DFT results

Ti on Ga's site next to Zn on Ga's site in beta-Ga2O3 (C2/m) (charge +1, spin 1/2, on the Ga site with 4 O at a mean 1.84 Å and the Ga site with 6 O at a mean 2.00 Å, about C1 symmetry, nucleus: O with 3 Ga at 1.87 to 2.01 Å, 2.43 Å from the atom with the most spin) was studied in r2SCAN on HSE06 geometries (remark: in a test radical the isotropic part was over 25% off the all-electron value), where its ¹⁷O A_iso equals -53.8 MHz and its ¹⁷O anisotropic HFCC A_aniso (A∥ = A_iso + 2A_aniso) equals -40.1 MHz.
Ta at the Hf position in HfZrO₄ (Pc) (polar orthorhombic phase, Hf and Zr in alternate (001) planes, charge -2, spin 1/2, about C1 symmetry, nucleus: O with 1 Ta at 2.14 Å, 2 Zr at 2.19 to 2.23 Å and 1 Hf at 2.24 Å, 2.14 Å from the atom with the most spin) was studied in PBEsol on HSE06 geometries (remark: this charge is never the stable one), where its ¹⁷O A_iso equals 1.42 MHz, its ¹⁷O anisotropic HFCC A_aniso (A∥ = A_iso + 2A_aniso) equals -2.69 MHz, its CQ(¹⁷O) equals 1.64 MHz and its site spin magnetisation (Voronoi-cell integration) equals 0.027 electrons.
Within r2SCAN on HSE06 geometries, the C-Mg pair (C_Al–Mg_Al) in α-Al₂O₃ (charge +1, spin 1/2, about C1 symmetry, nucleus: O with 3 Al at 1.77 to 1.87 Å, 2.61 Å from the atom with the most spin) (remark: in a test radical the isotropic part was over 25% off the all-electron value) is found to have a ¹⁷O A_iso of -10.2 MHz and a ¹⁷O anisotropic HFCC A_aniso (A∥ = A_iso + 2A_aniso) of -7.81 MHz.
Within DD-PBE0 on HSE06 geometries, vanadium (V, which isn't a vacancy) on Hf's site in monoclinic HfO2 (P21/c) (charge -1, spin 1, about C1 symmetry, nucleus: O with 1 V at 2.02 Å and 2 Hf at 2.02 to 2.10 Å, 2.02 Å from the atom with the most spin) is found to have a ¹⁷O A_iso of 1.15 MHz, a ¹⁷O anisotropic HFCC A_aniso (A∥ = A_iso + 2A_aniso) of -1.17 MHz, a CQ(¹⁷O) of -1.39 MHz and a site spin magnetisation (Voronoi-cell integration) of 0.014 electrons.
The Nb-H pair (Nb_Zr–Hᵢ) in m-ZrO₂ (charge +1, spin 1/2, about C1 symmetry, nucleus: O with 1 H at 1.93 Å, 1 Nb at 2.05 Å and 2 Zr at 2.10 to 2.16 Å, 2.05 Å from the atom with the most spin) was studied in DD-PBE0 on HSE06 geometries, where its ¹⁷O A_iso equals 2.33 MHz, its ¹⁷O anisotropic HFCC A_aniso (A∥ = A_iso + 2A_aniso) equals -3.83 MHz, its CQ(¹⁷O) equals -1.62 MHz and its site spin magnetisation (Voronoi-cell integration) equals 0.032 electrons.
Within PBEsol on HSE06 geometries, the Al-N pair (Al_Y–N_O) in cubic Y₂O₃ (charge 0, spin 1/2, on the Y site with 6 O at a mean 2.28 Å, about C1 symmetry, nucleus: O with 4 Y at 2.23 to 2.34 Å, 3.14 Å from the atom with the most spin) is found to have a ¹⁷O A_iso of -5.75 MHz, a ¹⁷O anisotropic HFCC A_aniso (A∥ = A_iso + 2A_aniso) of -4.19 MHz, a CQ(¹⁷O) of 0.84 MHz and a site spin magnetisation (Voronoi-cell integration) of 0.027 electrons.
Within hybrid DFT (HSE06), Mo at the Ge position in tetragonal GeO₂ (charge +1, spin 1/2, about D2h symmetry, nucleus: O with 2 Ge at 1.91 to 1.92 Å and 1 Mo at 1.92 Å, 1.92 Å from the atom with the most spin, mean of 2 alike) is found to have a ¹⁷O A_iso of 2.71 MHz, a ¹⁷O anisotropic HFCC A_aniso (A∥ = A_iso + 2A_aniso) of 1.30 MHz, a CQ(¹⁷O) of 4.74 MHz, an asymmetry of the EFG tensor of 0.30, a site spin magnetisation (Voronoi-cell integration) of -0.006 electrons and an integrated s spin density inside the atomic PAW sphere of -0.001 electrons.
The F-Ti pair (F_O–Ti_Hf) in zircon-type HfSiO₄ (charge -1, spin 1, about Cs symmetry, nucleus: O with 1 Si at 1.60 Å, 1 Hf at 2.17 Å and 1 Ti at 2.19 Å, 2.19 Å from the atom with the most spin, mean of 2 alike) was studied in r2SCAN on HSE06 geometries (remark: in a test radical the isotropic part was over 25% off the all-electron value), where its ¹⁷O A_iso equals 1.99 MHz and its ¹⁷O anisotropic HFCC A_aniso (A∥ = A_iso + 2A_aniso) equals 0.39 MHz.
Within PBEsol on HSE06 geometries, the Al-O pair (Al_Si–O_N) in orthorhombic Si₂N₂O (Cmc2₁) (charge +1, spin 1/2, about C1 symmetry, nucleus: O with 2 Si at 1.60 to 1.64 Å, 2.65 Å from the atom with the most spin) is found to have a ¹⁷O A_iso of -5.49 MHz, a ¹⁷O anisotropic HFCC A_aniso (A∥ = A_iso + 2A_aniso) of -4.65 MHz, a CQ(¹⁷O) of -4.61 MHz and a site spin magnetisation (Voronoi-cell integration) of 0.026 electrons.
Within r2SCAN on HSE06 geometries, the Al-vacancy pair (Al_Si–V_O) in zircon (ZrSiO₄) (charge +2, spin 1/2, about C1 symmetry, nucleus: O with 2 Zr at 2.18 to 2.24 Å and 1 O at 2.45 Å, with the most spin) (remark: in a test radical the isotropic part was over 25% off the all-electron value) is found to have a ¹⁷O A_iso of -96.2 MHz and a ¹⁷O anisotropic HFCC A_aniso (A∥ = A_iso + 2A_aniso) of -130 MHz.
Os at the Si position in alpha-quartz SiO₂ (P3₂21) (charge -1, spin 3/2, about C2 symmetry, nucleus: O with 1 Si at 1.60 Å and 1 Os at 1.93 Å, 1.93 Å from the atom with the most spin, mean of 2 alike) was studied in r2SCAN on HSE06 geometries (remark: in a test radical the isotropic part was over 25% off the all-electron value), where its ¹⁷O A_iso equals -6.49 MHz and its ¹⁷O anisotropic HFCC A_aniso (A∥ = A_iso + 2A_aniso) equals 4.91 MHz.
The S-vacancy pair (S_O–V_Zn) in wurtzite ZnO (P6₃mc) (charge -1, spin 1/2, about Cs symmetry, nucleus: O with 3 Zn at 1.90 Å, 2.99 Å from the atom with the most spin) was studied in hybrid DFT (HSE06) (remark: this charge is never the stable one), where its ¹⁷O A_iso equals -20.5 MHz, its ¹⁷O anisotropic HFCC A_aniso (A∥ = A_iso + 2A_aniso) equals -16.4 MHz, its CQ(¹⁷O) equals 2.70 MHz, its asymmetry of the EFG tensor equals 0.21, its site spin magnetisation (Voronoi-cell integration) equals 0.099 electrons and its integrated s spin density inside the atomic PAW sphere equals 0.003 electrons.
Within PBEsol on HSE06 geometries, the N-vacancy pair (N_O–V_O) in cubic MgO (Fm-3m) (charge +2, spin 1/2, about C2 symmetry, nucleus: O with 6 Mg at 2.09 to 2.12 Å, 3.02 Å from the atom with the most spin, mean of 2 alike) is found to have a ¹⁷O A_iso of -2.09 MHz, a ¹⁷O anisotropic HFCC A_aniso (A∥ = A_iso + 2A_aniso) of -4.59 MHz, a CQ(¹⁷O) of -0.38 MHz and a site spin magnetisation (Voronoi-cell integration) of 0.027 electrons.
Within PBEsol on HSE06 geometries, Tc at the In position in bixbyite In₂O₃ (charge +2, spin 1, on the In site with 6 O at a mean 2.19 Å, about C2 symmetry, nucleus: O with 1 Tc at 1.90 Å and 3 In at 2.33 to 2.37 Å, 1.9 Å from the atom with the most spin, mean of 2 alike) is found to have a ¹⁷O A_iso of -2.10 MHz, a ¹⁷O anisotropic HFCC A_aniso (A∥ = A_iso + 2A_aniso) of -5.23 MHz, a CQ(¹⁷O) of -4.24 MHz and a site spin magnetisation (Voronoi-cell integration) of 0.079 electrons.
Ca on Sn's site in rutile SnO2 (P42/mnm) (charge -1, spin 1/2, about Cs symmetry, nucleus: O with 3 Sn at 2.07 to 2.10 Å, 2.84 Å from the atom with the most spin, mean of 2 alike) was studied in hybrid DFT (HSE06), where its ¹⁷O A_iso equals -2.56 MHz, its ¹⁷O anisotropic HFCC A_aniso (A∥ = A_iso + 2A_aniso) equals -4.18 MHz, its CQ(¹⁷O) equals 6.36 MHz, its asymmetry of the EFG tensor equals 0.17, its site spin magnetisation (Voronoi-cell integration) equals 0.021 electrons and its integrated s spin density inside the atomic PAW sphere equals 0.001 electrons.